CdHgTe2 (P-4m2, no. 115) by PBE+D3 (remark: without LO-TO splitting) -> highest Γ-point phonon frequency 148 cm⁻¹